Simulation summary

According to GGA-PBEsol, the 6H-ZnS(10-10) surface (thickness t = 4.4 Å) has an ionisation energy of 4.9 eV. Measurements on ZnS (phase not stated) find an ionisation energy of 7.6 eV.
According to GGA-PBE, the (010) surface of CaF2 (Pnma) (3.6 Å film) has an electron affinity of 1.6 eV.
According to DFT-LDA, a 2D sheet of Cd4IBr5Cl2 (remark: doubtful) has an ionisation energy of 6.9 eV.
According to PET-OMat-S (machine-learned potential), Li4Zn4As3P (P-43m) has a bulk elastic modulus of 65 GPa.
At the GGA-PBEsol level, neutral Y_{Ga} (site 2 of 2) in Y2GaN3 (P3m1) (36-atom supercell) shows a computed max. energy gap near EF of 0.965 eV and a computed E_LUMO − E_HOMO of 0.965 eV.
At the GGA-PBEsol level, Se_{Sb} (next to 1 Si) in Sr3Si2Sb4 (C2/c) (on 1 of 16 sublattice sites) shows a substitutional energy of -1.2 eV.
At the rVV10 level, neutral V_{Zr} (site 1 of 2) in Zr2Hf3S3Se7 (P3m1) (45-atom simulation cell, with respect to the elemental phases) (remark: doubtful) shows an E_f of 6.9 eV.
At the DFT-LDA level, the CuTi(110) surface (P4/mmm) (thickness t = 7.4 Å) shows a γ_surf of 2.1 J/m^2.
According to rigid-ion Morse (force field), the (100) surface of MgTiO3 (C2/m) (12.7 Å film) has a γ_surf of 0.7 J/m^2.
According to PBE+D3(BJ), the (10-10) surface of hexagonal diamond Sn (P63/mmc) (8.0 Å film, hydrogen-capped) (remark: doubtful: it includes the strain energy of another functional's geometry) has a surface energy referenced to the bulk and molecular H2 of 0.512 J/m^2.
According to GGA-PBEsol, Cu2MnPtS4 (Fmm2) has a computed energy gap of 0.0 eV.
At the GGA-PBEsol level, the (010) surface of CrB-type YGe (Cmcm) (5.4 Å film) shows a density of states N(E) averaged over approximately EF ± 0.2 eV of 0.925 states/eV per atom.